Task: estimate the HSE06 result for Sc2InO (space group R-3m, #166).
Answer: density of states within about 0.2 eV of the Fermi energy 0.233 states/eV per atom, average vF 6.152 10⁵ m/s, Hill shear modulus 75.03 GPa, modulus of elasticity (Hill average) 182.8 GPa, elastic stiffness c11 214.1 GPa and elastic stiffness c12 51.62 GPa

Q: What does MVS give for NiPd2Fe (space group P4/mmm, #123)?
A: The density of states within about 0.2 eV of the Fermi energy is 0.597 states/eV per atom, the spin polarisation near the Fermi level is -59.30 % and the maximum site-projected spin moment is 3.410 μB.

Q: What does MGGAC give for Mn2Ga2Si (space group P-3m1, #164) (-1% isotropic strain within the (0001) plane)?
A: The density of states within about 0.2 eV of the Fermi energy is 0.435 states/eV per atom, the spin polarisation near the Fermi level is -31.48 % and the maximum site-projected spin moment is 2.484 μB.

Q: What does r²SCAN give for body-centered cubic silver (under an applied pressure of 10 GPa)?
A: The density of states within about 0.2 eV of the Fermi energy is 0.260 states/eV per atom and the average vF is 14.61 10⁵ m/s.

Task: estimate the AM05 result for AuTlTe2 (space group I-42d, #122).
Answer: density of states within about 0.2 eV of the Fermi energy 0.142 states/eV per atom

Q: What does r²SCAN give for WIr7 (space group Fm-3m)?
A: The density of states within about 0.2 eV of the Fermi energy is 0.602 states/eV per atom.

Q: What does r²SCAN+rVV10 give for TiHf2TaSi4 (space group Pmmm, #47)?
A: The density of states within about 0.2 eV of the Fermi energy is 0.488 states/eV per atom.

Task: estimate the r²SCAN result for BaAg2Si (space group R3m).
Answer: density of states within about 0.2 eV of the Fermi energy 0.551 states/eV per atom and average vF 4.231 10⁵ m/s

Task: estimate the MVS result for Mn3CdO4 (space group Pmmm, #47) (in the Mg3CdO4 lattice).
Answer: density of states within about 0.2 eV of the Fermi energy 0.102 states/eV per atom, spin polarisation near the Fermi level 100 % and maximum site-projected spin moment 4.541 μB

Task: estimate the HSE06 result for ZnSnBi2 (space group Pmmn, #59) (-2% uniaxial strain parallel to [001]).
Answer: density of states within about 0.2 eV of the Fermi energy 0.378 states/eV per atom

Q: What does MS-PBEl give for MoCrIr6 (space group P4/mmm, #123)?
A: The density of states within about 0.2 eV of the Fermi energy is 0.572 states/eV per atom, the spin polarisation near the Fermi level is 38.91 % and the maximum site-projected spin moment is 2.327 μB.

Q: What does r²SCAN+rVV10 give for ZrPt3Ge2Si2 (space group Pm, #6) (in the ZrNi3Ge2Si2 lattice)?
A: The density of states within about 0.2 eV of the Fermi energy is 0.367 states/eV per atom.

Q: What does GGA-PBEsol give for SrAuSn2 (space group Cmcm, #63) (+2% strain along the [100] axis, no transverse cell relaxation)?
A: The density of states within about 0.2 eV of the Fermi energy is 0.358 states/eV per atom, the energy relative to the unstrained structure is 1.679 meV per atom and the σ (uniaxial, tension positive) is 1.208 GPa.

Task: estimate the optB88-vdW result for IrNi5 (space group C2/m, #12).
Answer: density of states within about 0.2 eV of the Fermi energy 1.817 states/eV per atom, spin polarisation near the Fermi level -27.32 % and maximum site-projected spin moment 0.509 μB

Task: estimate the LDA result for Ba2Mo2PO5 (space group P4/mmm).
Answer: density of states within about 0.2 eV of the Fermi energy 0.261 states/eV per atom

Task: estimate the r²SCAN result for Ba4RuAu (space group C2/m, #12).
Answer: density of states within about 0.2 eV of the Fermi energy 0.720 states/eV per atom, Hill shear modulus 5.47 GPa, modulus of elasticity (Hill average) 14.13 GPa, VRH Poisson's ratio 0.291, aggregate compressional wave velocity VP 1.878 km s⁻¹ and transverse sound velocity vt of the polycrystalline aggregate 1.019 km s⁻¹